Task: estimate the r2SCAN on r2SCAN+rVV10 geometries result for intact adsorbed WCl5 on OH-terminated α-cristobalite SiO2(101) bearing 4.9 single Si–OH groups per square nanometer (coverage 0.61 per nm²).
Answer: change in the vacuum energy level from the adsorbate-free to the adsorbate-covered surface 0.35 eV